Calculated properties

* gas-phase unimolecular decomposition of the C2F6 cation to C2F5 + F⁺, parent molecule: hexafluoroethane: ωB97M-V//ωB97X-D3(BJ) (remark: not checked against measurements) dissociation energy at 0 K 10.45 eV
* Fe(CO)3⁺ + H dissociation pathway of isolated FeH(CO)3⁺: ωB97M-V//ωB97X-D3(BJ) (remark: not checked against measurements; far from the other functionals) dissociation energy at 0 K 1.83 eV
* gas-phase dissociation AlCpCl⁺ → AlCl⁺ + Cp: ωB97M-V//ωB97X-D3(BJ) (remark: not checked against measurements) dissociation energy at 0 K 4.96 eV
* gas-phase dissociation Nb(OEt)2⁺ → Nb(OEt)⁺ + OEt: ωB97M-V//ωB97X-D3(BJ) (remark: not checked against measurements; a structure keeps a stray imaginary mode) dissociation energy at 0 K 4.60 eV
* gas-phase dissociation AlMe(tBu)⁺ → Al(tBu) + CH3⁺: ωB97M-V//ωB97X-D3(BJ) (remark: not checked against measurements) dissociation energy at 0 K 5.68 eV
* gas-phase dissociation TeEtCl⁺ → TeEt + Cl⁺: ωB97M-V//ωB97X-D3(BJ) (remark: not checked against measurements) dissociation energy at 0 K 7.43 eV
* PI2⁺ + I dissociation pathway of isolated PI3⁺: ωB97M-V//ωB97X-D3(BJ) (remark: not checked against measurements) dissociation energy at 0 K 1.20 eV
* gas-phase dissociation AlH(NHtBu)⁻ → AlH⁻ + NHtBu: ωB97M-V//ωB97X-D3(BJ) (remark: not checked against measurements) dissociation energy at 0 K 3.69 eV
* gas-phase dissociation GaMe2(hfac)⁻ → GaMe2 + hfac⁻, hfac: hexafluoroacetylacetonato: ωB97M-V//ωB97X-D3(BJ) (remark: not checked against measurements) dissociation energy at 0 K 2.82 eV
* the gas-phase dissociation WCl5(OH2)⁺ → WCl5 + H2O⁺: ωB97M-V//ωB97X-D3(BJ) (remark: not checked against measurements; a structure keeps a stray imaginary mode) dissociation energy at 0 K 4.70 eV
* Co(PF3)2⁺ + PF3 dissociation channel of isolated Co(PF3)3⁺: ωB97M-V//ωB97X-D3(BJ) (remark: not checked against measurements) dissociation energy at 0 K 0.80 eV
* gas-phase dissociation SnCl2(OMe2)⁺ → SnCl(OMe2)⁺ + Cl: ωB97M-V//ωB97X-D3(BJ) (remark: not checked against measurements) dissociation energy at 0 K 1.44 eV
* gas-phase dissociation TiCl3(NEt2)⁺ → TiCl2(NEt2) + Cl⁺: ωB97M-V//ωB97X-D3(BJ) (remark: not checked against measurements; the ion is at best metastable) dissociation energy at 0 K 8.42 eV
* the gas-phase dissociation Zn(NHtBu)⁺ → Zn⁺ + NHtBu: ωB97M-V//ωB97X-D3(BJ) (remark: not checked against measurements; the ion is at best metastable) dissociation energy at 0 K 2.77 eV
* the gas-phase dissociation SrS⁺ → Sr + S⁺: ωB97M-V//ωB97X-D3(BJ) (remark: not checked against measurements) dissociation energy at 0 K 7.48 eV
* the gas-phase dissociation CoCl2(OMe2)⁺ → CoCl2 + Me2O⁺: ωB97M-V//ωB97X-D3(BJ) (remark: not checked against measurements) dissociation energy at 0 K 1.38 eV
* gas-phase unimolecular decomposition of the CH2NH2 cation to NH2CH + H⁺, parent molecule: aminomethyl radical: ωB97M-V//ωB97X-D3(BJ) (remark: not checked against measurements) dissociation energy at 0 K 10.28 eV
* gas-phase dissociation IrCp(CO)(PH3)⁺ → IrCp(PH3)⁺ + CO: ωB97M-V//ωB97X-D3(BJ) (remark: not checked against measurements; far from the other functionals) dissociation energy at 0 K 2.40 eV
* gas-phase unimolecular decomposition of the InFBr2 cation to InBr2 + F⁺: ωB97M-V//ωB97X-D3(BJ) (remark: not checked against measurements) dissociation energy at 0 K 11.28 eV
* WO(NH2)2⁻(g) → WO(NH2)(g) + NH2⁻(g): ωB97M-V//ωB97X-D3(BJ) (remark: not checked against measurements) dissociation energy at 0 K 4.51 eV
* gas-phase dissociation RuCp(CO)⁺ → RuCp + CO⁺: ωB97M-V//ωB97X-D3(BJ) (remark: not checked against measurements) dissociation energy at 0 K 9.97 eV
* gas-phase reaction CCl2BrI⁻ → CCl2Br + I⁻: ωB97M-V//ωB97X-D3(BJ) (remark: not checked against measurements) dissociation energy at 0 K 0.40 eV
* the gas-phase dissociation Mo(dmae)2⁺ → Mo(dmae) + dmae⁺ (rearranged), dmae: 2-dimethylaminoethoxo: ωB97M-V//ωB97X-D3(BJ) (remark: not checked against measurements) dissociation energy at 0 K 5.25 eV
* gas-phase dissociation MoCpCl(CO)2⁻ → MoCl(CO)2⁻ + Cp: ωB97M-V//ωB97X-D3(BJ) (remark: not checked against measurements) dissociation energy at 0 K 3.82 eV
* FeF2(CO)⁻(g) → FeF2⁻(g) + CO(g): ωB97M-V//ωB97X-D3(BJ) (remark: not checked against measurements; spin-contaminated) dissociation energy at 0 K 0.41 eV
* NbF4(C2H4)⁻ formation by gas-phase elimination of atomic F from NbF5(C2H4)⁻: ωB97M-V//ωB97X-D3(BJ) (remark: not checked against measurements) dissociation energy at 0 K 4.72 eV
* gas-phase unimolecular decomposition of the AsH2(CF3) cation to AsH(CF3) + H⁺: ωB97M-V//ωB97X-D3(BJ) (remark: not checked against measurements) dissociation energy at 0 K 6.50 eV
* gas-phase dissociation Ti(NMe2)2⁺ → Ti(NMe2)⁺ + NMe2: ωB97M-V//ωB97X-D3(BJ) (remark: not checked against measurements) dissociation energy at 0 K 3.56 eV
* IrF(CO)3⁻(g) → IrF(CO)2⁻(g) + CO(g): ωB97M-V//ωB97X-D3(BJ) (remark: not checked against measurements) dissociation energy at 0 K 0.96 eV
* gas-phase dissociation Co(iPr-amd)⁺ → Co + iPr-amd⁺ (rearranged), iPr-amd: N,N'-diisopropylacetamidinato: ωB97M-V//ωB97X-D3(BJ) (remark: not checked against measurements) dissociation energy at 0 K 2.93 eV
* the gas-phase dissociation IrOCl4⁻ → IrOCl3⁻ + Cl: ωB97M-V//ωB97X-D3(BJ) (remark: not checked against measurements; a ground state's spin is unsure) dissociation energy at 0 K 2.22 eV
* gas-phase dissociation PdCp(OH)⁻ → Pd(OH) + Cp⁻: ωB97M-V//ωB97X-D3(BJ) (remark: not checked against measurements) dissociation energy at 0 K 2.17 eV